Simulation summary

According to HSE06, Cs2KGaF6 (space group Fm-3m) has a calculated min. direct gap of 8.69 eV.
At the HSE06 level, tetragonal AuCsBr3 perovskite (space group I4/mmm, no. 139) shows a calculated min. direct gap of 0.79 eV. When it is measured, the band gap is 1.6 eV.
According to r2SCAN, sulvanite-type TaCu3S4 (space group P-43m, no. 215) has a calculated min. direct gap of 2.54 eV.
According to HSE06, Ag2Ca3NaSb3 (space group Amm2, no. 38) has a calculated min. direct gap of 0.83 eV, a ρ of 5.11 g/cm^3 and an energy relative to the most stable decomposition products of -1 meV/atom.
At the HSE06 level, Mo3O12B2 (space group P31m, no. 157) shows a calculated min. direct gap of 3.53 eV.
At the HSE06 level, pyrite-type ZnSe2 shows a calculated min. direct gap of 2.00 eV.
At the rev-vdW-DF2 level, scheelite-type SrMoO4 (space group I41/a) shows a calculated min. direct gap of 3.66 eV.
At the HSE06 level, Na2ZnSnS4 (space group I-4) shows a calculated min. direct gap of 3.10 eV. In the lab, Na2ZnSnS4 (I-4) shows a band gap of 3.1 eV (tetragonal).
According to HSE06, PtCs2Te2 (space group Immm, no. 71) has a calculated min. direct gap of 2.34 eV.
According to HSE06, InMgP3O9 (space group P-6c2, no. 188) has a calculated min. direct gap of 4.35 eV.
According to HSE06, BeCuF4 (space group Pnma, no. 62) has a calculated min. direct gap of 4.49 eV.
At the r2SCAN level, RhAlO3 (space group P63/mmc, no. 194) shows a calculated min. direct gap of 2.27 eV.